Computed values

nickel digermanide [Cmce], isolated As solute atom; r²SCAN (remark: it replaces Ge); enthalpy of solution at saturation 0.31 eV; solute misfit volume 2.0 Å³ per solute atom
zinc oxide, S-for-O substitution adjacent to an Ag-for-Zn substitution; HSE; binding energy (isolated defects minus complex) for Ag_Zn^{0} + S_O^{0} -> (Ag_Zn-S_O)^{0} 0.61 eV; binding energy (isolated defects minus complex) for Ag_Zn^{-} + S_O^{0} -> (Ag_Zn-S_O)^{-} 0.18 eV